Computed values

According to r2SCAN meta-GGA, Ba2HfF8 in Cm has a shear modulus μ of 27.2 GPa, an elastic modulus (E) of 69.8 GPa, a Poisson ratio of 0.28, a density ρ of 5.92 g/cm³, an inverse volume compressibility of 46.9 GPa and a universal elastic anisotropy index of 2.9.